Calculated properties

According to r2SCAN+rVV10 with HSE06 band edges, O on Br's site in Cs2Rb3Br5 (C2/m) (site 4i at 0.21 0 0.3) has a zero phonon line (hole capture at charge -1) of 3.25 eV, a relaxation energy (hole capture at charge -1) of 1.03 eV, a mean phonon energy (hole capture at charge -1) of 11 meV, a lower bound on the Huang Rhys factor (hole capture at charge -1) of 97.1, a classical barrier to nonradiative capture (hole capture at charge -1) of 1.20 eV and an emission peak if radiative (hole capture at charge -1) of 2.23 eV.

According to r2SCAN with HSE06 band edges, a vanadium atom occupying an In lattice site in tetragonal MoIn2O6 (P4_2/mnm) (remark: further charges may be stable; Its formation energy is below zero at every Fermi level, so either the crystal takes up this defect in bulk, or a competing phase that would limit it isn't listed) has a zero phonon line (hole capture at charge +1) of 2.11 eV, a relaxation energy (hole capture at charge +1) of 0.76 eV, a mean phonon energy (hole capture at charge +1) of 62 meV, a lower bound on the Huang Rhys factor (hole capture at charge +1) of 12.3, a classical barrier to nonradiative capture (hole capture at charge +1) of 0.59 eV and an emission peak if radiative (hole capture at charge +1) of 1.35 eV.

According to r2SCAN with HSE06 band edges, Si on Mg's site in Mg2Si2AsP3 (C2) has a zero phonon line (hole capture at charge +1) of 1.22 eV, a relaxation energy (hole capture at charge +1) of 0.40 eV, a mean phonon energy (hole capture at charge +1) of 34 meV, a lower bound on the Huang Rhys factor (hole capture at charge +1) of 11.6, a classical barrier to nonradiative capture (hole capture at charge +1) of 0.43 eV and an emission peak if radiative (hole capture at charge +1) of 0.83 eV.

At the r2SCAN with HSE06 band edges level, a Mg atom occupying a Ga lattice site in tetragonal AlGaSrS4 (P4/nbm) (remark: further charges may be stable) shows a zero phonon line (electron capture at charge 0) of 2.93 eV, a relaxation energy (electron capture at charge 0) of 0.73 eV, a mean phonon energy (electron capture at charge 0) of 35 meV, a lower bound on the Huang Rhys factor (electron capture at charge 0) of 21.0, a classical barrier to nonradiative capture (electron capture at charge 0) of 1.67 eV and an emission peak if radiative (electron capture at charge 0) of 2.20 eV.

According to r2SCAN with HSE06 band edges, a Co atom occupying a Cu lattice site in monoclinic CdCu2GeSe2S2 (C2) (remark: further charges may be stable) has a zero phonon line (hole capture at charge 0) of 0.90 eV, a relaxation energy (hole capture at charge 0) of 0.16 eV, a mean phonon energy (hole capture at charge 0) of 20 meV, a lower bound on the Huang Rhys factor (hole capture at charge 0) of 8.2, a classical barrier to nonradiative capture (hole capture at charge 0) of 0.85 eV and an emission peak if radiative (hole capture at charge 0) of 0.74 eV.

At the r2SCAN with HSE06 band edges level, a native O interstitial in wurtzite beryllium monoxide (remark: further charges may be stable) shows a zero phonon line (hole capture at charge -2) of 5.62 eV, a relaxation energy (hole capture at charge -2) of 3.11 eV, a mean phonon energy (hole capture at charge -2) of 62 meV, a lower bound on the Huang Rhys factor (hole capture at charge -2) of 50.3, a classical barrier to nonradiative capture (hole capture at charge -2) of 0.51 eV and an emission peak if radiative (hole capture at charge -2) of 2.51 eV.

According to r2SCAN with HSE06 band edges, a F atom occupying an O lattice site in hexagonal silver cobaltite (P6_3/mmc) (site 4e at 0 0 0.09) (remark: further charges may be stable) has a zero phonon line (hole capture at charge 0) of 2.03 eV, a relaxation energy (hole capture at charge 0) of 0.07 eV, an emission peak if radiative (hole capture at charge 0) of 1.95 eV and an emission width at 300 K (hole capture at charge 0) of 0.15 eV.

At the r2SCAN with HSE06 band edges level, a Ru atom occupying an In lattice site in bixbyite diindium trioxide (Ia-3) (site 8a at 0 0 0) (remark: further charges may be stable) shows a zero phonon line (hole capture at charge +1) of 1.66 eV, a relaxation energy (hole capture at charge +1) of 0.54 eV, a mean phonon energy (hole capture at charge +1) of 64 meV, a lower bound on the Huang Rhys factor (hole capture at charge +1) of 8.5, a classical barrier to nonradiative capture (hole capture at charge +1) of 0.57 eV and an emission peak if radiative (hole capture at charge +1) of 1.11 eV.

According to r2SCAN with HSE06 band edges, a Mo atom occupying a Nb lattice site in orthorhombic barium metaniobate (Pbam) has a zero phonon line (hole capture at charge 0) of 3.15 eV, a relaxation energy (hole capture at charge 0) of 0.88 eV, a mean phonon energy (hole capture at charge 0) of 80 meV, a lower bound on the Huang Rhys factor (hole capture at charge 0) of 10.9, a classical barrier to nonradiative capture (hole capture at charge 0) of 1.47 eV and an emission peak if radiative (hole capture at charge 0) of 2.27 eV.

At the r2SCAN with HSE06 band edges level, a Tb atom occupying a Na lattice site in MgNa2Si5O12 pyroxene (site 2f at 0.5 0.46 0.25) (remark: further charges may be stable) shows a zero phonon line (hole capture at charge 0) of 5.63 eV, a relaxation energy (hole capture at charge 0) of 2.99 eV, a mean phonon energy (hole capture at charge 0) of 51 meV, a lower bound on the Huang Rhys factor (hole capture at charge 0) of 58.5, a classical barrier to nonradiative capture (hole capture at charge 0) of 0.58 eV and an emission peak if radiative (hole capture at charge 0) of 2.64 eV.

At the r2SCAN with HSE06 band edges level, a Ca vacancy in pectolite (NaCa2Si3O9H) (site 2i at 0.36 0.42 0.15) shows a zero phonon line (electron capture at charge -1) of 3.81 eV, a relaxation energy (electron capture at charge -1) of 1.29 eV, a mean phonon energy (electron capture at charge -1) of 82 meV, a lower bound on the Huang Rhys factor (electron capture at charge -1) of 15.8, a classical barrier to nonradiative capture (electron capture at charge -1) of 1.23 eV and an emission peak if radiative (electron capture at charge -1) of 2.52 eV.

According to r2SCAN with HSE06 band edges, a Cl atom occupying an O lattice site in monoclinic yttrium ultraphosphate (C2/c) (site 8f at 0.08 0.07 0.09) has a zero phonon line (electron capture at charge 0) of 3.87 eV, a relaxation energy (electron capture at charge 0) of 2.83 eV, a mean phonon energy (electron capture at charge 0) of 56 meV, a lower bound on the Huang Rhys factor (electron capture at charge 0) of 50.7 and a classical barrier to nonradiative capture (electron capture at charge 0) of 0.10 eV.